Simulation summary

Y substituting for Al at the 180° domain wall on (21-30) in wurtzite AlN (wall: IDB*, kink spacing: 2½ cells, step: motion of these kinks, biaxial strain normal to polar axis: -2%, defect charge: 0, wall area per defect: 81 Å²) was studied in r²SCAN on r²SCAN+rVV10 geometries (remark: not checked against measurements), where its domain-wall step barrier through the defect, easier direction equals 1.005 eV, its energy barrier for the domain wall to step through the defect in the harder direction equals 1.052 eV, its highest overall energy barrier for domain-wall motion past the defect in the easier direction equals 1.475 eV, its E$_a$ for domain-wall motion past the defect (overall, hard direction) equals 1.515 eV and its barrier to domain-wall motion in the defect-free reference, same wall area equals 1.248 eV.
a 2-atom Ru nucleus on low-cristobalite SiO$_2$(101) covered with 4.9 NH$_2$ per nm² (adsorption only, no surface reaction) was studied in r²SCAN+rVV10 (remark: this method missed its lab check; the surface is metastable, as it has a lower form), where its energy of the heaped or upright form less the flat-lying form equals 0.28 eV.
The reaction N-WF5* + NH3 → N-WF4(NH2)* + HF (co-reactant's ligand exchange; following N-H* + WF6 → N-WF5* + HF; the grafted W is bonded to one N of the surface; one surface proton has also moved) on β-Si3N4(0001) with 6.0 NH2 and 6.0 NH per nm² (1.50 nm² cell) was studied in transition-state theory on r²SCAN+rVV10 (remark: this method missed its lab check on barriers; the products lie above the transition state), where its log10 k$_{ads}$→TS (k in s⁻¹) at 300 °C equals 3.6 and its log10 k$_{ads}$→TS (k in s⁻¹) at 400 °C equals 4.6.
The reaction Hf* + 4 F* + SiBr4(g) → Hf vacancy + HfF3Br(g) + SiFBr3(g) at a top Hf atom (originally bonded to already come out onto the surface, 6.3 Å from its site, and has 6 F) on F-terminated m-HfO$_2$(-111) (18.3 F nm⁻²) (rebuilt surface, 1.31 nm² simulation cell) was studied in RPBE//r²SCAN+rVV10 (remark: r2SCAN+rVV10 missed its lab check on which materials etch; the surface has many rebuilt forms, and lower ones may exist; the surface is metastable, as it has a lower form), where its overall reaction energy, normalized per atom removed equals 0.80 eV.
D022 TaPd3 (space group I4/mmm) was studied in RPBE (remark: not checked against measurements), where its a-axis ρ₀λ figure of merit in the constant-mean-free-path approximation equals 14.0 ×10⁻¹⁶ Ω m², its ρ₀λ product along c (constant mean free path approximation) equals 18.9 ×10⁻¹⁶ Ω m² and its direction-averaged ρ₀λ product (constant mean free path approximation) equals 15.3 ×10⁻¹⁶ Ω m².
Within DFT (PBEsol), the Σ83 (119)[1-10] symmetric tilt grain boundary in diamond-cubic Si (remark: from thin grains and few k-points, so it can be tenths of an eV off; a lower structure may exist; may depend on the cell's size) is found to have a topmost occupied level with respect to the bulk VBM of -0.14 eV and a lowest unoccupied state energy referenced to the bulk conduction-band minimum of 0.15 eV.
Within rev-vdW-DF2, the reaction CH3CH2CH3* → CH3CH2CH2* + H* on Si-terminated PtSi(011) (axes b < a < c) (remark: this method missed its lab check) is found to have a transition-state energy relative to the adsorbed reactant of 1.21 eV and an apparent activation energy relative to the gas-phase reactant of 0.89 eV.
orthorhombic antipolar Hf$_{0.5}$Zr$_{0.5}$O$_2$ (space group No. 61, Pbca) containing yttrium on 6.25% of its cation sites and charge-balancing oxygen vacancies on 1.56% of its O sites (epitaxially strained to the (111) plane of the polar phase at -2% biaxial strain, in its own lowest-energy orientation, single Hf$_{15}$Zr$_{15}$Y$_2$O$_{63}$ SQS) was studied in r²SCAN+rVV10, where its mean Bader charge on Y atoms equals 2.23 e, its mean Bader charge on Hf atoms equals 2.72 e, its mean Bader charge on Zr atoms equals 2.68 e and its mean Bader charge on O atoms equals -1.36 e.
Within r2SCAN meta-GGA, a free-standing 0.75 nm thick (001) film of TiSi (space group Pnma) (12 atomic layers, both faces Si/Ti-terminated and cut 1.13 Å above the next Si/Ti layer) (remark: this method missed its lab check on elements' work functions) is found to have a workfunction ϕ of 3.89 eV.
The bound F–vacancy pair, with the vacancy on the Ti site, in titanium trialuminide (space group I4/mmm) (F in 3-fold Al coordination) was studied in r2SCAN meta-GGA, where its shortest fluorine-aluminum distance equals 1.90 Å and its off-centre distance of fluorine from the closest ideal titanium site (vacated) equals 1.39 Å.
Within r²SCAN+rVV10, the etch step HF(g) → F (on 3 Cu) + H (on 3 Cu) (HF breaking its H-F bond) on pristine Cu(111) surface (surface unit cell of 0.88 nm²) is found to have a Bader charge of the reacting F atom in the activated complex of -0.67 e and a Bader charge of the reacting H atom in the activated complex of 0.14 e.
Within r2SCAN meta-GGA, a metal with a share of the trapped electrons at an O vacancy holding one H (charge -1; with two electrons trapped on metals) in amorphous In-Ga-Zn-O (In:Ga:Zn = 4:2:3) (remark: such values missed their lab check; a learned potential made the glass; most sites may ionize in a larger cell; most sites are probably less stable than at charge +1) is found to have a ⁶⁷Zn nuclear quadrupole coupling constant C_Q (mean absolute value, 4 sites with Zn in that position) of 17.2 MHz, a minimum magnitude of the ⁶⁷Zn quadrupolar coupling constant C_Q over 4 sites where that atom is Zn of 12.9 MHz, a greatest magnitude of C_Q = e²qQ/h for ⁶⁷Zn among 4 sites where the species is Zn of 26.4 MHz and a 1σ dispersion in the magnitude of C_Q (e²qQ/h) for ⁶⁷Zn over 4 zinc sites of 6.2 MHz.
hydrogen interstitial (H_i) in a-In-Ga-Zn-O with In:Ga:Zn = 1:1:2 was studied in HSE06 hybrid DFT (remark: a learned potential made the glass; not checked against measurements; the RPA puts such levels lower in energy), where its std. dev. over samples of the (+1/-1) CTL (lowest-energy site per charge state, hydride sites only at charge -1) equals 0.13 eV.
F incorporated on the O sublattice adjacent to Cl incorporated on the O sublattice in monoclinic zirconia (+2 charge state, on the oxygen site with 3 zirconium neighbors between 2.05 and 2.16 Å) was studied in r2SCAN meta-GGA (remark: such values missed their lab check), where its initial-state O 1s BE shift vs. pristine bulk (one atom, 2.3 Å from defect center) equals 0.36 eV, its initial-state O 1s BE shift vs. pristine bulk (one atom, 2.5 Å from defect center) equals 0.58 eV, its initial-state O 1s BE shift vs. pristine bulk (one atom, 3.3 Å from defect center) equals 0.42 eV, its initial-state O 1s BE shift vs. pristine bulk (one atom, 3.4 Å from defect center) equals 0.70 eV, its initial-state E$_B$(defective) − E$_B$(pristine) for O 1s, averaged over 2 atoms 3.5 Å from the defect center equals 0.23 eV and its initial-state O 1s BE shift vs. pristine bulk (one atom, 3.7 Å from defect center) equals 0.32 eV.
Within optB88-vdW//rev-vdW-DF2, SiClF$_3$ adsorbed on Si-terminated t-WSi$_2$(112) (remark: the same calculation in rev-vdW-DF2 missed its lab check) is found to have an E$_{ad}$ (negative = bound) of -0.36 eV and a formation energy referenced to gas-phase HF, SiH$_4$, HCl and H$_2$ of -5.18 eV.
Within r2SCAN meta-GGA, an O atom (bonded to 1 In and 3 Zn; to 1 In and 4 Zn without the defect; 3.80 Å from the defect) at an O vacancy holding one H (charge -1; as H on metal; the missing O was bonded to 1 In and 3 Zn; nearest metals In at 1.4 Å, Zn at 1.8 Å, Zn at 2.1 Å, Zn at 2.7 Å and Zn at 3.3 Å) in amorphous In-Zn oxide (In:Zn = 1:3) (remark: not checked against measurements; a learned potential made the glass; it may ionize in a larger cell; metals trap two of the electrons, and in HSE06 such forms are almost never as stable as charge +1; without the cell's charged background, about 0.2 eV higher per unit of positive charge; with the core hole its sign may differ) is found to have an initial-state O 1s binding energy relative to the average for oxygen in the defect-free film of -0.21 eV and an initial-state oxygen 1s core-electron binding energy minus that of the same atom without the defect of -0.13 eV.